DFT results

r2SCAN run on Au2Nb3 (I4/mmm), (110)-oriented surface, 4.8 Å thick layer finished: density of states within about 0.2 eV of the Fermi level = 0.761 states/eV per atom
HSE06 run on GeHfIr (Pnma), (100)-oriented surface, 6.5 Å thick layer finished: density of states within about 0.2 eV of the Fermi level = 0.315 states/eV per atom
PBEsol run on Ga2LaPdPt (P4/nmm) finished: density of states within about 0.2 eV of the Fermi level = 0.762 states/eV per atom, elastic constant C11 = 148.9 GPa, elastic constant C12 = 94.51 GPa, elastic constant C13 = 119.6 GPa, elastic constant C33 = 134.8 GPa, elastic constant C44 = 36.14 GPa
PBEsol run on Sr5Mg4Zn (P4/mmm) finished: density of states within about 0.2 eV of the Fermi level = 0.817 states/eV per atom, shear modulus (Hill average) = 13.94 GPa, Young's modulus (Hill average) = 34.42 GPa, elastic constant C11 = 33.96 GPa, elastic constant C12 = 14.38 GPa, elastic constant C13 = 16.85 GPa
r2SCAN+SOC run on Al2BaPt (Cmcm), (001)-oriented surface, 3.7 Å thick layer finished: density of states within about 0.2 eV of the Fermi level = 0.678 states/eV per atom
PBEsol run on PtTi5Zn2 (I4/mmm), (100)-oriented surface, 7.6 Å thick layer finished: density of states within about 0.2 eV of the Fermi level = 1.424 states/eV per atom
HISS run on Al4V5 (I4/mmm), (110)-oriented surface, 18.4 Å thick layer finished: density of states within about 0.2 eV of the Fermi level = 0.449 states/eV per atom
r2SCAN run on Pd2AuBi4 (R-3m), (10-11) surface, 7.8 Å film finished: density of states within about 0.2 eV of the Fermi level = 0.313 states/eV per atom
r2SCAN run on LaNi2PSn (P4/nmm), (100)-oriented surface, 10.6 Å thick layer finished: density of states within about 0.2 eV of the Fermi level = 0.621 states/eV per atom
HSEsol run on Mo4W5 (I4/mmm), (101)-oriented surface, 11.9 Å thick layer finished: density of states within about 0.2 eV of the Fermi level = 0.586 states/eV per atom
r2SCAN run on AlCo2Zr2 (Immm), (100)-oriented surface, 6.0 Å thick layer finished: density of states within about 0.2 eV of the Fermi level = 0.953 states/eV per atom
PBEsol run on Cu2Sb3 (R-3c), (10-10)-oriented surface, 8.1 Å thick layer finished: density of states within about 0.2 eV of the Fermi level = 0.439 states/eV per atom
r2SCAN run on BaRuP (P4/nmm), (101) surface, 3.7 Å film finished: density of states within about 0.2 eV of the Fermi level = 1.022 states/eV per atom
PBEsol run on Ba6Pd2Zn (P-31m), (11-20) surface, 11.8 Å film finished: density of states within about 0.2 eV of the Fermi level = 0.758 states/eV per atom
BEEF-vdW run on CaAuInGa (C2/m), (100) surface, 15.6 Å film finished: density of states within about 0.2 eV of the Fermi level = 0.351 states/eV per atom
r2SCAN run on TiTe (titanium(II) telluride) (Pnma), (100)-oriented surface, 10.1 Å thick layer finished: density of states within about 0.2 eV of the Fermi level = 0.887 states/eV per atom